Calculated properties

Task: estimate the DD-RSH-CAM result for C4H8N10O8 [P-1].
Answer: calculated smallest direct gap 5.639 eV

Task: estimate the HSE06@PBE result for TlSe-type thallium indium telluride.
Answer: calculated smallest direct gap 1.099 eV

Task: estimate the HSE06 result for Ga2In2B2AsSb5 [Pmm2].
Answer: calculated smallest direct gap 0.412 eV

Task: estimate the HSE06 result for ordered Sn0.4Ge0.6S0.2Se0.8 [R3m] (+2.4% biaxial strain in the (10-10) plane, other dimensions held).
Answer: calculated smallest direct gap 0.671 eV, energy relative to the unstrained cell 6.701 meV/atom and mean in-plane stress, positive in tension 1.797 GPa

Q: What does DD-RSH-CAM give for GaVO4 [Cmcm] (+0.75% uniaxial strain along [100])?
A: The calculated smallest direct gap is 6.526 eV.

Q: What does OFR2 give for Rb2CaSe2O8 [R-3m]?
A: The calculated smallest direct gap is 3.723 eV.

Q: What does HSE06+D3 give for COTe [R3m]?
A: The calculated smallest direct gap is 4.150 eV, the shear modulus (Hill average) is 2.62 GPa, the Young's modulus (Hill average) is 6.45 GPa, the elastic constant C11 is 5.86 GPa, the elastic constant C12 is 1.83 GPa and the elastic constant C13 is 0.73 GPa.

Q: What does HSE06 give for MgSn2Cl6 [C2/m]?
A: The calculated smallest direct gap is 4.266 eV and the hole mass (harmonic mean over directions) is 1.937 m_e.